Computed values

Q: What does DFT (PBEsol) give for zinc silicon nitride (ZnSiN2) [No. 156] (remark: doubtful)?
A: The direction-averaged optical dielectric constant is 5.977, the orientation-averaged phonon thermal conductivity at 300 K is 64.02 W/m-K, the lattice contribution to the thermal conductivity normal to the c axis at 300 K is 70.31 W/m-K, the c-axis component of the lattice thermal conductivity tensor at 300 K is 51.45 W/m-K, the orientation-averaged phonon thermal conductivity at 300 K for isotopically pure material is 74.15 W/m-K and the zero-frequency electronic refractive index (directional average) is 2.445.
Experimentally, ZnSiN2 (Pna21) has a refractive index of 2.18 (film, at 676.4 nm, in the basal plane, TM guided mode, assumed to be n_y).